Relaxed structures from a DFT study of Bi at the Σ9 (114)[1-10] symmetric tilt grain boundary in bcc Mo

They can include metastable forms and reference structures, such as a clean host or a free molecule. Learned potentials proposed many of the starting structures, and made any amorphous part.

A periodic cell (BiMo143), relaxed in r2SCAN with the first 20 atoms held:
144
Lattice="8.9117 0 0 0 9.4523 0 0 0 27.2938" pbc="T T T"
Mo 1.114 3.699 0.082
Mo 5.57 3.699 0.082
Mo 3.342 8.425 0.082
Mo 7.798 8.425 0.082
Mo 1.114 1.07 0.304
Mo 5.57 1.07 0.304
Mo 3.342 5.796 0.304
Mo 7.798 5.796 0.304
Mo 3.342 3.192 1.466
Mo 7.798 3.192 1.466
Mo 1.114 7.918 1.466
Mo 5.57 7.918 1.466
Mo 3.342 0.528 25.355
Mo 7.798 0.528 25.355
Mo 1.114 5.255 25.355
Mo 5.57 5.255 25.355
Mo 3.342 3.078 26.033
Mo 7.798 3.078 26.033
Mo 1.114 7.804 26.033
Mo 5.57 7.804 26.033
Mo 3.343 0.625 2.082
Mo 7.799 0.624 2.082
Mo 1.114 5.351 2.081
Mo 5.57 5.351 2.081
Mo 1.115 2.659 2.855
Mo 5.572 2.658 2.854
Mo 3.343 7.385 2.853
Mo 7.799 7.385 2.854
Mo 1.116 0.06 3.547
Mo 3.344 4.785 3.55
Mo 7.8 4.785 3.55
Mo 5.571 0.059 3.55
Mo 3.343 2.127 4.341
Mo 7.799 2.127 4.341
Mo 1.115 6.853 4.342
Mo 5.571 6.853 4.339
Mo 1.115 4.252 5.037
Mo 5.571 4.252 5.037
Mo 3.344 8.977 5.038
Mo 7.8 8.978 5.038
Mo 1.116 1.619 5.802
Mo 5.572 1.619 5.799
Mo 3.344 6.347 5.799
Mo 7.798 6.347 5.799
Mo 3.343 3.73 6.513
Mo 7.8 3.729 6.513
Mo 1.115 8.455 6.51
Mo 5.571 8.456 6.515
Mo 3.344 1.083 7.305
Mo 7.797 1.083 7.305
Mo 1.115 5.808 7.307
Mo 5.571 5.811 7.306
Mo 1.114 3.193 8.001
Mo 5.57 3.196 8.005
Mo 3.34 7.923 8.005
Mo 7.801 7.923 8.006
Mo 1.114 0.574 8.765
Mo 5.57 0.57 8.758
Mo 3.342 5.297 8.753
Mo 7.798 5.297 8.754
Mo 3.348 2.687 9.475
Mo 7.794 2.687 9.474
Mo 1.115 7.414 9.471
Mo 5.571 7.414 9.483
Mo 3.353 0.026 10.268
Mo 7.789 0.025 10.269
Mo 1.115 4.756 10.256
Mo 5.571 4.756 10.268
Mo 1.115 2.137 10.957
Mo 5.572 2.144 10.972
Mo 3.348 6.885 10.964
Mo 7.795 6.886 10.965
Mo 3.391 4.194 11.655
Mo 7.751 4.195 11.656
Mo 1.116 8.885 11.672
Mo 5.572 8.912 11.697
Mo 3.365 1.596 12.362
Mo 7.779 1.596 12.362
Mo 1.117 6.389 12.357
Mo 5.571 6.37 12.378
Mo 1.117 0.844 13.732
Mo 5.572 1.006 13.73
Bi 1.113 3.647 13.729
Mo 3.369 5.761 13.738
Mo 7.776 5.762 13.738
Mo 5.569 3.624 13.921
Mo 3.369 8.351 13.921
Mo 7.767 8.352 13.924
Mo 3.355 1.534 15.127
Mo 7.786 1.532 15.127
Mo 5.569 6.289 15.114
Mo 1.114 6.301 15.152
Mo 3.384 4.127 15.821
Mo 7.755 4.126 15.82
Mo 1.113 8.81 15.785
Mo 5.569 8.839 15.761
Mo 1.114 2.069 16.533
Mo 5.57 2.061 16.521
Mo 3.347 6.796 16.542
Mo 7.791 6.796 16.542
Mo 5.569 4.665 17.219
Mo 3.349 9.395 17.214
Mo 7.79 9.394 17.215
Mo 1.113 4.67 17.253
Mo 3.349 2.597 18.024
Mo 7.792 2.597 18.024
Mo 1.114 7.327 18.025
Mo 5.57 7.324 18.015
Mo 1.113 0.483 18.712
Mo 5.569 0.476 18.722
Mo 3.34 5.204 18.74
Mo 7.799 5.204 18.74
Mo 1.114 3.094 19.49
Mo 5.57 3.1 19.482
Mo 3.338 7.83 19.484
Mo 7.801 7.829 19.484
Mo 3.344 0.989 20.188
Mo 7.796 0.988 20.189
Mo 1.114 5.717 20.192
Mo 5.57 5.717 20.188
Mo 3.342 3.634 20.989
Mo 7.798 3.634 20.988
Mo 1.115 8.359 20.988
Mo 5.571 8.362 20.984
Mo 1.114 1.519 21.689
Mo 5.57 1.52 21.692
Mo 3.344 6.249 21.696
Mo 7.796 6.249 21.696
Mo 1.115 4.144 22.442
Mo 5.57 4.143 22.443
Mo 3.343 8.871 22.441
Mo 7.798 8.871 22.441
Mo 3.342 2.022 23.156
Mo 7.798 2.022 23.156
Mo 1.114 6.749 23.155
Mo 5.57 6.749 23.156
Mo 3.342 4.683 23.947
Mo 7.799 4.683 23.946
Mo 1.115 9.41 23.947
Mo 5.571 9.408 23.943
Mo 1.115 2.557 24.653
Mo 5.57 2.557 24.655
Mo 3.343 7.284 24.657
Mo 7.799 7.284 24.656

A periodic cell (BiMo143), relaxed in r2SCAN with the first 20 atoms held:
144
Lattice="8.9117 0 0 0 9.4523 0 0 0 27.2938" pbc="T T T"
Mo 1.114 3.699 0.082
Mo 5.57 3.699 0.082
Mo 3.342 8.425 0.082
Mo 7.798 8.425 0.082
Mo 1.114 1.07 0.304
Mo 5.57 1.07 0.304
Mo 3.342 5.796 0.304
Mo 7.798 5.796 0.304
Mo 3.342 3.192 1.466
Mo 7.798 3.192 1.466
Mo 1.114 7.918 1.466
Mo 5.57 7.918 1.466
Mo 3.342 0.528 25.355
Mo 7.798 0.528 25.355
Mo 1.114 5.255 25.355
Mo 5.57 5.255 25.355
Mo 3.342 3.078 26.033
Mo 7.798 3.078 26.033
Mo 1.114 7.804 26.033
Mo 5.57 7.804 26.033
Mo 3.342 0.623 2.079
Mo 7.798 0.623 2.081
Mo 1.114 5.348 2.078
Mo 5.571 5.349 2.079
Mo 1.115 2.655 2.855
Mo 5.571 2.654 2.855
Mo 3.343 7.381 2.855
Mo 7.799 7.381 2.854
Mo 3.343 4.779 3.549
Mo 7.799 4.78 3.549
Mo 1.115 0.053 3.551
Mo 5.571 0.053 3.55
Mo 3.342 2.119 4.336
Mo 7.799 2.121 4.336
Mo 1.115 6.846 4.333
Mo 5.57 6.846 4.333
Mo 1.117 4.243 5.034
Mo 5.569 4.242 5.034
Mo 3.343 8.969 5.035
Mo 7.799 8.97 5.034
Mo 1.114 1.608 5.801
Mo 5.571 1.608 5.801
Mo 3.342 6.336 5.802
Mo 7.798 6.335 5.801
Mo 3.342 3.717 6.511
Mo 7.798 3.719 6.513
Mo 1.115 8.446 6.512
Mo 5.569 8.445 6.513
Mo 3.342 1.069 7.295
Mo 7.798 1.072 7.294
Mo 1.115 5.801 7.286
Mo 5.569 5.802 7.286
Mo 1.115 3.18 8.001
Mo 5.569 3.18 8
Mo 3.342 7.907 8.001
Mo 7.798 7.913 7.998
Mo 1.116 0.546 8.773
Mo 5.567 0.546 8.773
Mo 3.342 5.272 8.769
Mo 7.797 5.272 8.767
Mo 3.342 2.661 9.472
Mo 7.797 2.662 9.473
Mo 1.113 7.392 9.47
Mo 5.571 7.392 9.469
Mo 1.111 4.745 10.233
Mo 5.573 4.745 10.234
Mo 3.342 0.005 10.259
Mo 7.798 0.02 10.258
Mo 7.798 6.881 10.932
Mo 1.112 2.134 10.961
Mo 5.572 2.134 10.961
Mo 3.343 6.856 10.961
Mo 3.342 4.161 11.712
Mo 7.799 4.181 11.694
Mo 1.115 8.896 11.729
Mo 5.571 8.895 11.729
Mo 3.343 1.558 12.355
Mo 7.799 1.616 12.383
Mo 1.124 6.316 12.36
Mo 5.562 6.317 12.36
Mo 1.193 3.684 13.31
Mo 5.49 3.682 13.312
Mo 7.798 8.412 13.364
Mo 3.34 8.369 13.566
Mo 7.799 5.88 13.668
Mo 1.144 1.047 13.751
Mo 5.544 1.046 13.751
Mo 3.345 5.772 13.764
Mo 7.798 1.291 15.135
Mo 3.343 1.616 15.113
Mo 1.131 6.305 15.146
Mo 5.557 6.304 15.147
Bi 7.798 3.997 15.559
Mo 3.343 4.146 15.816
Mo 1.147 8.829 15.767
Mo 5.536 8.83 15.767
Mo 1.123 2.074 16.522
Mo 5.562 2.074 16.521
Mo 3.342 6.827 16.509
Mo 7.799 6.838 16.537
Mo 3.342 9.42 17.204
Mo 1.16 4.703 17.282
Mo 5.523 4.703 17.281
Mo 7.797 9.369 17.25
Mo 3.342 2.607 18.018
Mo 1.124 7.349 18.022
Mo 5.561 7.349 18.022
Mo 7.798 2.58 18.055
Mo 1.124 0.485 18.726
Mo 5.559 0.486 18.726
Mo 3.342 5.221 18.741
Mo 7.798 5.217 18.717
Mo 1.122 3.111 19.494
Mo 5.562 3.111 19.493
Mo 3.341 7.837 19.479
Mo 7.797 7.847 19.491
Mo 3.341 0.998 20.185
Mo 7.797 1 20.194
Mo 1.109 5.732 20.209
Mo 5.574 5.733 20.209
Mo 3.343 3.643 20.985
Mo 7.798 3.638 20.994
Mo 1.111 8.37 20.989
Mo 5.572 8.37 20.989
Mo 1.117 1.528 21.693
Mo 5.568 1.527 21.693
Mo 7.798 6.247 21.675
Mo 3.342 6.253 21.686
Mo 1.113 4.151 22.444
Mo 5.572 4.151 22.444
Mo 3.342 8.875 22.442
Mo 7.798 8.873 22.445
Mo 3.342 2.027 23.153
Mo 7.798 2.028 23.153
Mo 1.114 6.753 23.164
Mo 5.57 6.753 23.165
Mo 3.343 4.686 23.95
Mo 7.799 4.684 23.948
Mo 1.115 9.414 23.948
Mo 5.57 9.414 23.946
Mo 7.799 7.285 24.647
Mo 1.115 2.559 24.658
Mo 5.571 2.559 24.659
Mo 3.343 7.285 24.655

A periodic cell (BiMo143), relaxed in r2SCAN with the first 20 atoms held:
144
Lattice="8.9117 0 0 0 9.4523 0 0 0 27.2938" pbc="T T T"
Mo 1.114 3.699 0.082
Mo 5.57 3.699 0.082
Mo 3.342 8.425 0.082
Mo 7.798 8.425 0.082
Mo 1.114 1.07 0.304
Mo 5.57 1.07 0.304
Mo 3.342 5.796 0.304
Mo 7.798 5.796 0.304
Mo 3.342 3.192 1.466
Mo 7.798 3.192 1.466
Mo 1.114 7.918 1.466
Mo 5.57 7.918 1.466
Mo 3.342 0.528 25.355
Mo 7.798 0.528 25.355
Mo 1.114 5.255 25.355
Mo 5.57 5.255 25.355
Mo 3.342 3.078 26.033
Mo 7.798 3.078 26.033
Mo 1.114 7.804 26.033
Mo 5.57 7.804 26.033
Mo 3.341 0.617 2.083
Mo 7.797 0.616 2.082
Mo 1.114 5.345 2.078
Mo 5.569 5.345 2.078
Mo 1.114 2.646 2.852
Mo 5.57 2.646 2.851
Mo 3.342 7.372 2.854
Mo 7.798 7.373 2.853
Mo 1.113 0.043 3.549
Mo 5.569 0.044 3.549
Mo 7.797 4.769 3.549
Mo 3.341 4.768 3.551
Mo 3.341 2.107 4.334
Mo 7.796 2.108 4.333
Mo 1.113 6.834 4.333
Mo 5.569 6.835 4.333
Mo 1.112 4.23 5.03
Mo 5.568 4.23 5.03
Mo 3.34 8.953 5.035
Mo 7.796 8.954 5.034
Mo 1.113 1.592 5.798
Mo 5.566 1.592 5.797
Mo 3.338 6.318 5.802
Mo 7.795 6.318 5.799
Mo 3.338 3.7 6.513
Mo 7.794 3.7 6.507
Mo 1.11 8.425 6.509
Mo 5.565 8.425 6.509
Mo 3.337 1.049 7.294
Mo 7.793 1.048 7.287
Mo 1.109 5.778 7.288
Mo 5.566 5.778 7.287
Mo 1.108 3.161 7.99
Mo 5.565 3.161 7.991
Mo 3.337 7.88 8.006
Mo 7.792 7.881 7.999
Mo 1.106 0.52 8.762
Mo 5.565 0.521 8.763
Mo 3.335 5.247 8.772
Mo 7.791 5.252 8.766
Mo 3.335 2.634 9.469
Mo 7.792 2.643 9.461
Mo 1.113 7.365 9.472
Mo 5.557 7.365 9.472
Mo 1.111 4.717 10.241
Mo 5.56 4.717 10.241
Mo 7.791 9.426 10.24
Mo 3.336 9.435 10.26
Mo 1.106 2.109 10.933
Mo 5.563 2.109 10.934
Mo 3.336 6.828 10.979
Mo 7.791 6.83 10.964
Mo 3.336 4.141 11.717
Mo 7.791 4.145 11.706
Mo 1.09 8.855 11.718
Mo 5.582 8.855 11.719
Mo 3.335 1.561 12.316
Mo 7.791 1.564 12.316
Mo 1.097 6.285 12.363
Mo 5.573 6.286 12.364
Mo 1.039 3.688 13.374
Mo 5.63 3.69 13.373
Mo 3.333 8.312 13.398
Mo 0.99 1.016 13.699
Mo 5.683 1.015 13.699
Mo 7.793 8.37 13.686
Mo 3.336 5.715 13.762
Mo 7.793 5.75 13.766
Bi 3.337 1.498 15.078
Mo 7.792 1.626 15.12
Mo 1.098 6.326 15.115
Mo 5.575 6.324 15.115
Mo 3.336 4.225 15.838
Mo 7.791 4.178 15.802
Mo 1.095 8.872 15.785
Mo 5.578 8.87 15.783
Mo 3.337 6.835 16.497
Mo 7.793 6.854 16.503
Mo 1.031 2.124 16.558
Mo 5.641 2.124 16.558
Mo 1.104 4.725 17.226
Mo 5.57 4.724 17.225
Mo 7.792 9.423 17.209
Mo 3.337 9.374 17.346
Mo 3.336 2.633 18.003
Mo 7.793 2.644 18.029
Mo 1.099 7.355 18.013
Mo 5.575 7.355 18.013
Mo 1.095 0.511 18.743
Mo 5.579 0.511 18.744
Mo 7.793 5.237 18.732
Mo 3.338 5.252 18.742
Mo 1.113 3.136 19.497
Mo 5.562 3.135 19.496
Mo 3.337 7.844 19.492
Mo 7.793 7.855 19.48
Mo 3.338 1.022 20.211
Mo 7.794 1.016 20.186
Mo 1.112 5.747 20.187
Mo 5.564 5.746 20.186
Mo 3.339 3.649 20.967
Mo 7.795 3.657 20.984
Mo 1.112 8.381 20.987
Mo 5.566 8.382 20.987
Mo 1.111 1.544 21.694
Mo 5.569 1.544 21.695
Mo 3.339 6.263 21.704
Mo 7.795 6.268 21.695
Mo 1.112 4.16 22.447
Mo 5.568 4.16 22.447
Mo 3.34 8.885 22.439
Mo 7.796 8.887 22.441
Mo 3.341 2.037 23.16
Mo 7.796 2.032 23.157
Mo 1.111 6.761 23.156
Mo 5.57 6.761 23.157
Mo 3.341 4.691 23.939
Mo 7.798 4.691 23.947
Mo 1.115 9.418 23.949
Mo 5.568 9.418 23.949
Mo 1.114 2.564 24.656
Mo 5.571 2.564 24.656
Mo 3.342 7.288 24.664
Mo 7.798 7.289 24.659

A periodic cell (BiMo143), relaxed in r2SCAN with the first 20 atoms held:
144
Lattice="8.9117 0 0 0 9.4523 0 0 0 27.2938" pbc="T T T"
Mo 1.114 3.699 0.082
Mo 5.57 3.699 0.082
Mo 3.342 8.425 0.082
Mo 7.798 8.425 0.082
Mo 1.114 1.07 0.304
Mo 5.57 1.07 0.304
Mo 3.342 5.796 0.304
Mo 7.798 5.796 0.304
Mo 3.342 3.192 1.466
Mo 7.798 3.192 1.466
Mo 1.114 7.918 1.466
Mo 5.57 7.918 1.466
Mo 3.342 0.528 25.355
Mo 7.798 0.528 25.355
Mo 1.114 5.255 25.355
Mo 5.57 5.255 25.355
Mo 3.342 3.078 26.033
Mo 7.798 3.078 26.033
Mo 1.114 7.804 26.033
Mo 5.57 7.804 26.033
Mo 3.342 0.621 2.08
Mo 7.798 0.623 2.077
Mo 1.115 5.35 2.079
Mo 5.568 5.349 2.08
Mo 1.114 2.652 2.851
Mo 5.57 2.653 2.851
Mo 3.342 7.381 2.855
Mo 7.798 7.378 2.861
Mo 1.114 0.054 3.547
Mo 5.569 0.055 3.548
Mo 3.341 4.779 3.546
Mo 7.798 4.778 3.547
Mo 3.341 2.118 4.339
Mo 7.797 2.12 4.34
Mo 1.112 6.845 4.331
Mo 5.568 6.845 4.33
Mo 1.111 4.242 5.031
Mo 5.57 4.243 5.032
Mo 3.34 8.967 5.035
Mo 7.797 8.966 5.03
Mo 1.114 1.608 5.798
Mo 5.565 1.608 5.799
Mo 3.34 6.333 5.806
Mo 7.796 6.326 5.815
Mo 3.339 3.718 6.512
Mo 7.795 3.714 6.504
Mo 1.109 8.445 6.507
Mo 5.57 8.444 6.507
Mo 3.339 1.069 7.304
Mo 7.793 1.069 7.294
Mo 1.107 5.804 7.28
Mo 5.57 5.804 7.28
Mo 1.118 3.181 7.991
Mo 5.559 3.182 7.992
Mo 3.338 7.908 8.008
Mo 7.794 7.917 7.994
Mo 3.338 5.283 8.749
Mo 1.12 0.549 8.763
Mo 5.556 0.548 8.764
Mo 7.794 5.282 8.772
Mo 7.794 2.635 9.43
Mo 3.338 2.661 9.475
Mo 1.12 7.405 9.47
Mo 5.557 7.405 9.47
Mo 1.156 4.757 10.205
Mo 5.519 4.758 10.204
Mo 7.794 9.424 10.239
Mo 3.338 0.021 10.279
Mo 1.119 2.123 10.971
Mo 5.559 2.123 10.971
Mo 3.339 6.874 10.982
Mo 7.794 6.886 10.952
Mo 3.338 4.183 11.668
Mo 1.141 8.868 11.708
Mo 5.535 8.868 11.711
Bi 7.793 4.036 11.909
Mo 1.125 6.34 12.348
Mo 5.553 6.34 12.347
Mo 7.795 1.338 12.364
Mo 3.339 1.644 12.381
Mo 1.138 1.028 13.735
Mo 5.539 1.03 13.736
Mo 3.338 5.763 13.723
Mo 7.795 5.873 13.825
Mo 3.336 8.358 13.941
Mo 7.79 8.397 14.11
Mo 1.186 3.658 14.165
Mo 5.485 3.661 14.168
Mo 3.337 1.525 15.135
Mo 7.792 1.581 15.111
Mo 1.117 6.283 15.131
Mo 5.556 6.282 15.131
Mo 3.336 4.122 15.771
Mo 7.792 4.14 15.79
Mo 1.108 8.856 15.761
Mo 5.565 8.855 15.759
Mo 1.106 2.087 16.527
Mo 5.566 2.087 16.528
Mo 3.337 6.806 16.53
Mo 7.792 6.833 16.561
Mo 3.337 9.406 17.228
Mo 7.792 9.42 17.232
Mo 1.105 4.692 17.254
Mo 5.568 4.692 17.254
Mo 3.338 2.605 18.021
Mo 7.793 2.607 18.019
Mo 1.109 7.337 18.024
Mo 5.566 7.337 18.023
Mo 1.111 0.485 18.718
Mo 5.563 0.485 18.718
Mo 3.337 5.21 18.722
Mo 7.793 5.211 18.723
Mo 1.111 3.111 19.485
Mo 5.566 3.111 19.485
Mo 3.338 7.837 19.486
Mo 7.794 7.843 19.49
Mo 3.339 0.999 20.195
Mo 7.795 1.002 20.197
Mo 1.112 5.731 20.204
Mo 5.565 5.731 20.205
Mo 3.339 3.642 20.987
Mo 7.795 3.644 20.985
Mo 1.113 8.371 20.985
Mo 5.566 8.371 20.985
Mo 1.111 1.528 21.692
Mo 5.567 1.529 21.692
Mo 3.34 6.255 21.69
Mo 7.796 6.255 21.691
Mo 1.114 4.151 22.442
Mo 5.567 4.151 22.442
Mo 3.34 8.877 22.441
Mo 7.796 8.878 22.443
Mo 3.34 2.028 23.158
Mo 7.797 2.029 23.158
Mo 1.113 6.755 23.161
Mo 5.569 6.755 23.161
Mo 3.342 4.686 23.947
Mo 7.798 4.687 23.946
Mo 1.113 9.412 23.945
Mo 5.57 9.412 23.944
Mo 1.114 2.56 24.654
Mo 5.57 2.56 24.655
Mo 3.342 7.287 24.653
Mo 7.798 7.286 24.656

A periodic cell (BiMo143), relaxed in r2SCAN with the first 20 atoms held:
144
Lattice="8.9117 0 0 0 9.4523 0 0 0 27.2938" pbc="T T T"
Mo 1.114 3.699 0.082
Mo 5.57 3.699 0.082
Mo 3.342 8.425 0.082
Mo 7.798 8.425 0.082
Mo 1.114 1.07 0.304
Mo 5.57 1.07 0.304
Mo 3.342 5.796 0.304
Mo 7.798 5.796 0.304
Mo 3.342 3.192 1.466
Mo 7.798 3.192 1.466
Mo 1.114 7.918 1.466
Mo 5.57 7.918 1.466
Mo 3.342 0.528 25.355
Mo 7.798 0.528 25.355
Mo 1.114 5.255 25.355
Mo 5.57 5.255 25.355
Mo 3.342 3.078 26.033
Mo 7.798 3.078 26.033
Mo 1.114 7.804 26.033
Mo 5.57 7.804 26.033
Mo 3.343 0.625 2.081
Mo 7.798 0.625 2.082
Mo 1.115 5.35 2.084
Mo 5.571 5.352 2.082
Mo 1.116 2.66 2.852
Mo 5.571 2.662 2.854
Mo 3.342 7.386 2.854
Mo 7.8 7.386 2.854
Mo 1.115 0.062 3.547
Mo 5.571 0.062 3.547
Mo 3.343 4.787 3.549
Mo 7.799 4.787 3.548
Mo 3.342 2.13 4.339
Mo 7.798 2.13 4.339
Mo 1.114 6.856 4.338
Mo 5.57 6.856 4.34
Mo 1.114 4.255 5.042
Mo 5.571 4.255 5.038
Mo 3.342 8.98 5.036
Mo 7.798 8.98 5.037
Mo 1.114 1.627 5.794
Mo 5.57 1.624 5.795
Mo 3.345 6.348 5.799
Mo 7.796 6.349 5.8
Mo 3.344 3.734 6.513
Mo 7.795 3.734 6.511
Mo 1.115 8.457 6.508
Mo 5.57 8.461 6.509
Mo 3.339 1.091 7.298
Mo 7.8 1.091 7.298
Mo 1.113 5.805 7.301
Mo 5.569 5.816 7.304
Mo 1.113 3.199 8.015
Mo 5.569 3.202 8.004
Mo 3.344 7.924 8.003
Mo 7.794 7.925 8.003
Mo 1.113 0.58 8.735
Mo 5.568 0.582 8.754
Mo 3.341 5.299 8.764
Mo 7.796 5.299 8.765
Mo 1.113 7.402 9.45
Mo 3.333 2.704 9.476
Mo 7.805 2.704 9.475
Mo 5.569 7.416 9.475
Mo 3.356 0.032 10.243
Mo 7.782 0.033 10.242
Mo 1.113 4.765 10.286
Mo 5.569 4.772 10.268
Mo 1.114 2.172 10.959
Mo 5.57 2.177 10.956
Mo 3.349 6.889 10.993
Mo 7.79 6.89 10.993
Mo 1.113 8.87 11.542
Mo 3.349 4.197 11.7
Mo 7.788 4.197 11.699
Mo 5.569 8.922 11.665
Mo 3.419 1.643 12.339
Mo 7.718 1.645 12.339
Mo 1.114 6.38 12.369
Mo 5.569 6.385 12.366
Bi 1.112 0.991 13.726
Mo 5.569 1.041 13.724
Mo 3.358 5.753 13.731
Mo 7.779 5.752 13.731
Mo 5.565 3.661 13.933
Mo 1.11 3.825 13.934
Mo 3.359 8.341 14.079
Mo 7.776 8.341 14.077
Mo 1.112 6.268 15.123
Mo 5.568 6.275 15.123
Mo 3.422 1.547 15.152
Mo 7.714 1.548 15.152
Mo 3.349 4.114 15.758
Mo 7.785 4.115 15.758
Mo 5.569 8.822 15.761
Mo 1.112 8.786 15.875
Mo 1.112 2.064 16.519
Mo 5.569 2.07 16.548
Mo 3.346 6.782 16.526
Mo 7.79 6.78 16.526
Mo 1.113 4.665 17.222
Mo 5.567 4.66 17.224
Mo 3.357 9.388 17.252
Mo 7.78 9.388 17.252
Mo 3.332 2.596 18.025
Mo 7.805 2.596 18.025
Mo 1.112 7.294 18.039
Mo 5.569 7.309 18.022
Mo 1.113 0.469 18.743
Mo 5.569 0.469 18.723
Mo 3.337 5.192 18.72
Mo 7.8 5.191 18.72
Mo 1.113 3.088 19.468
Mo 5.569 3.096 19.482
Mo 3.341 7.818 19.488
Mo 7.797 7.819 19.488
Mo 3.339 0.989 20.2
Mo 7.799 0.989 20.2
Mo 1.113 5.702 20.203
Mo 5.569 5.71 20.195
Mo 3.345 3.629 20.989
Mo 7.795 3.629 20.991
Mo 1.114 8.352 20.986
Mo 5.57 8.357 20.987
Mo 1.114 1.518 21.696
Mo 5.57 1.515 21.695
Mo 3.343 6.242 21.694
Mo 7.795 6.242 21.693
Mo 1.113 4.14 22.436
Mo 5.57 4.141 22.442
Mo 3.341 8.866 22.444
Mo 7.799 8.866 22.444
Mo 3.342 2.02 23.159
Mo 7.797 2.02 23.16
Mo 1.114 6.746 23.161
Mo 5.57 6.746 23.158
Mo 3.343 4.68 23.947
Mo 7.799 4.68 23.947
Mo 1.114 9.407 23.945
Mo 5.571 9.406 23.946
Mo 1.115 2.555 24.656
Mo 5.57 2.556 24.656
Mo 3.343 7.282 24.655
Mo 7.8 7.282 24.655

A periodic cell (BiMo143), relaxed in r2SCAN with the first 20 atoms held:
144
Lattice="8.9117 0 0 0 9.4523 0 0 0 27.2938" pbc="T T T"
Mo 1.114 3.699 0.082
Mo 5.57 3.699 0.082
Mo 3.342 8.425 0.082
Mo 7.798 8.425 0.082
Mo 1.114 1.07 0.304
Mo 5.57 1.07 0.304
Mo 3.342 5.796 0.304
Mo 7.798 5.796 0.304
Mo 3.342 3.192 1.466
Mo 7.798 3.192 1.466
Mo 1.114 7.918 1.466
Mo 5.57 7.918 1.466
Mo 3.342 0.528 25.355
Mo 7.798 0.528 25.355
Mo 1.114 5.255 25.355
Mo 5.57 5.255 25.355
Mo 3.342 3.078 26.033
Mo 7.798 3.078 26.033
Mo 1.114 7.804 26.033
Mo 5.57 7.804 26.033
Mo 3.342 0.627 2.081
Mo 7.798 0.627 2.081
Mo 1.114 5.353 2.076
Mo 5.57 5.352 2.077
Mo 3.343 7.386 2.846
Mo 7.799 7.387 2.85
Mo 1.115 2.661 2.854
Mo 5.571 2.662 2.854
Mo 1.116 0.062 3.547
Mo 5.57 0.061 3.546
Mo 7.799 4.788 3.548
Mo 3.342 4.788 3.555
Mo 3.342 2.132 4.334
Mo 7.798 2.128 4.337
Mo 1.113 6.855 4.337
Mo 5.572 6.855 4.336
Mo 1.113 4.255 5.029
Mo 5.572 4.254 5.03
Mo 3.342 8.98 5.038
Mo 7.798 8.982 5.034
Mo 1.113 1.627 5.797
Mo 5.571 1.627 5.797
Mo 3.343 6.346 5.787
Mo 7.798 6.351 5.796
Mo 3.342 3.728 6.528
Mo 7.798 3.735 6.514
Mo 1.115 8.46 6.511
Mo 5.568 8.46 6.51
Mo 3.341 1.097 7.279
Mo 7.798 1.09 7.302
Mo 1.115 5.822 7.303
Mo 5.568 5.822 7.303
Mo 1.116 3.211 7.988
Mo 5.566 3.211 7.989
Mo 3.341 7.919 7.996
Mo 7.797 7.93 8.005
Mo 1.099 0.578 8.746
Mo 5.582 0.579 8.745
Mo 3.341 5.322 8.746
Mo 7.797 5.304 8.758
Mo 3.341 2.693 9.486
Mo 7.797 2.702 9.466
Mo 1.103 7.414 9.481
Mo 5.58 7.414 9.48
Mo 3.342 9.434 10.144
Mo 7.798 0.027 10.272
Mo 1.108 4.782 10.26
Mo 5.575 4.781 10.26
Mo 1.039 2.175 10.929
Mo 5.646 2.174 10.93
Mo 3.342 6.889 10.994
Mo 7.798 6.906 10.988
Mo 3.342 4.273 11.636
Mo 7.798 4.217 11.681
Mo 1.1 8.914 11.694
Mo 5.584 8.913 11.693
Bi 3.342 1.561 12.423
Mo 7.798 1.655 12.373
Mo 1.103 6.362 12.38
Mo 5.582 6.361 12.381
Mo 3.342 5.709 13.724
Mo 7.798 5.748 13.721
Mo 0.996 1 13.786
Mo 5.688 0.998 13.786
Mo 7.795 8.369 13.857
Mo 1.046 3.673 14.11
Mo 5.632 3.673 14.11
Mo 3.34 8.298 14.094
Mo 1.104 6.25 15.127
Mo 5.577 6.249 15.127
Mo 3.34 1.52 15.179
Mo 7.796 1.533 15.171
Mo 3.341 4.101 15.768
Mo 7.796 4.105 15.776
Mo 1.096 8.814 15.769
Mo 5.585 8.815 15.769
Mo 3.341 6.78 16.514
Mo 7.796 6.778 16.529
Mo 1.112 2.06 16.557
Mo 5.569 2.06 16.558
Mo 1.117 4.662 17.248
Mo 5.564 4.662 17.248
Mo 3.341 9.382 17.232
Mo 7.796 9.373 17.244
Mo 3.341 2.578 18.024
Mo 7.797 2.587 18.032
Mo 1.118 7.309 18.021
Mo 5.564 7.308 18.021
Mo 1.111 0.458 18.729
Mo 5.571 0.459 18.729
Mo 3.34 5.185 18.72
Mo 7.796 5.189 18.725
Mo 1.113 3.09 19.496
Mo 5.57 3.091 19.496
Mo 3.341 7.811 19.482
Mo 7.797 7.812 19.488
Mo 3.341 0.979 20.198
Mo 7.798 0.977 20.203
Mo 1.112 5.708 20.203
Mo 5.57 5.707 20.203
Mo 3.342 3.626 20.985
Mo 7.798 3.625 20.991
Mo 1.114 8.351 20.989
Mo 5.57 8.351 20.989
Mo 1.115 1.513 21.695
Mo 5.569 1.513 21.695
Mo 3.341 6.239 21.691
Mo 7.798 6.239 21.694
Mo 1.114 4.139 22.446
Mo 5.57 4.139 22.447
Mo 3.342 8.862 22.443
Mo 7.798 8.864 22.444
Mo 3.342 2.018 23.16
Mo 7.797 2.018 23.161
Mo 1.114 6.745 23.16
Mo 5.569 6.744 23.16
Mo 3.342 4.676 23.944
Mo 7.799 4.678 23.945
Mo 1.115 9.405 23.946
Mo 5.57 9.405 23.946
Mo 1.115 2.553 24.658
Mo 5.57 2.553 24.657
Mo 3.342 7.279 24.654
Mo 7.799 7.281 24.655
